First-principles data

[vdW-DF-cx] CsCl-type cobalt monosilicide, +1% axial strain in the [111] direction: calculated E_gap = 0.00 eV
[DFT (r2SCAN)] PdIn2 [I4/mcm]: volumetric mass density = 9.074 g cm⁻³, mean NN distance = 2.832 Å, unit-cell edge length a = 6.567 Å, cell length c = 5.704 Å, average Pd-site bond length (10 nearest neighbors) = 2.836 Å
[LDA+SOC] Zr4WGe3 [I4/mcm] (remark: doubtful: it includes the strain energy of another functional's geometry): formation energy per atom = -0.73 eV/atom
[N12-SX] Ga4Al2As3Sb3 [P3m1]: calculated smallest valence-to-conduction band gap at the same k-point = 0.405 eV
[DFT (r2SCAN)] Ag3Cu2NiIn2 [R3m], at 15 GPa: D(E) averaged from about 0.2 eV below to about 0.2 eV above EF = 0.266 states/eV per atom
[DFT-PBEsol] FeCo4Ni8 [C2/m]: longitudinal sound speed in the polycrystalline material = 6.471 km s⁻¹, polycrystalline shear wave velocity = 3.558 km s⁻¹, Debye temperature derived from elastic moduli = 540.1 K
[PBEsol+SOC] Co6PdGe4 [P3m1]: magnetic moment = 0.29 μ_B/atom
[DFT-PBEsol] Sr3Ni [P6322] (remark: doubtful: the average over energy may be far from the value at the Fermi level itself, and can even change the other way): D(E) averaged from about 0.2 eV below to about 0.2 eV above EF = 0.499 states/eV per atom